{"compound": "MgAl3Sc2Cd2", "space_group": "Immm", "method": "GGA-PBEsol", "remark": "doubtful: the cell and its end members may not have kept one structure", "energy of mixing from Mg2ScCd and Al2ScCd in the I4/mmm structure [meV/atom]": 16.38}
{"compound": "MgAlScCd", "space_group": "I4/mmm", "method": "LAK", "remark": "doubtful: it includes the strain energy of another functional's geometry", "energy of mixing from Mg2ScCd and Al2ScCd in the I4/mmm structure [meV/atom]": 37.74}